First-principles data

trigonal Ni$_{2}$MnCl$_{6}$ in P$\bar{3}$m1
functional: r2SCAN+U+rVV10
density: 3.41 g/cm³
energy above competing phases: 11 meV/atom

tetragonal Zr$_{3}$N$_{12}$Te$_{4}$ in P4/nbm, nonmagnetic calculation
functional: r2SCAN
density: 5.98 g/cm³
cohesive energy: 4.26 eV/atom